{"formula": "Ac2 Pd6 Si1", "sg": "P-3m1", "case": "(0001) surface", "xc": "r²SCAN", "E_surf [J/m^2]": 0.90}
{"formula": "lanthanum oxytelluride", "sg": "I4/mmm", "case": "(103) surface", "xc": "r²SCAN", "E_surf [J/m^2]": 0.68}
{"formula": "VW", "sg": "Cmmm", "case": "(010) surface", "xc": "r²SCAN", "E_surf [J/m^2]": 3.16}
{"formula": "Au2 Cu6 Pd4 Y1", "sg": "Immm", "case": "(013) surface", "xc": "r²SCAN", "E_surf [J/m^2]": 1.51}
{"formula": "SnTa2TeO10", "sg": "P1", "case": "(110) surface", "xc": "r²SCAN", "E_surf [J/m^2]": 1.12}
{"formula": "Al1 Cu2 Pt4 Zn1", "sg": "Cmmm", "case": "(110) surface", "xc": "r²SCAN", "E_surf [J/m^2]": 1.65}
{"formula": "Pd4Pt4Bi", "sg": "I4/mmm", "case": "(301) surface", "xc": "r²SCAN", "E_surf [J/m^2]": 1.35}
{"formula": "AcSi2", "sg": "P6/mmm", "case": "(11-20) surface", "xc": "PBEsol", "E_surf [J/m^2]": 0.81}